Simulation summary

Formula	Space group	Method	Remark	Energy of formation [eV per atom]	experiment
Cu3P	P63cm	HSE06 hybrid DFT	-	-0.1	formation enthalpy = -152.3 kJ/mol (298 K)
Cu3Au5	Amm2	BEEF-vdW	doubtful: it includes the strain energy of another functional's geometry	0.0	-